DFT results

A germanium-on-silicon substitution next to a vacancy on the oxygen sublattice in low quartz (silica) (spin state with total moment 1 μB for defect charge +1 and 0 μB for defect charge 0, metastable form of the defect at charge 0) was studied in r2SCAN + one-dimensional multiphonon theory with HSE06 coupling (remark: one charge is never the lowest (negative U); other routes probably dominate; such values missed their lab check badly, and real capture can be far faster), where its direct multiphonon-emission cross section for conduction-band electron capture at 300 K, q = +1 equals 1.1e-21 cm².

Within BEEF-vdW on rescaled rev-vdW-DF2 geometries, an O-atom adlayer on RuAl(110) (Al/Ru-terminated) (O coverage of 10.5 atoms/nm²) (remark: the same calculation in rev-vdW-DF2 missed its lab check on pure metals) is found to have an E_ads per O atom vs. gas-phase H₂O − H₂, negative when exothermic of -0.57 eV.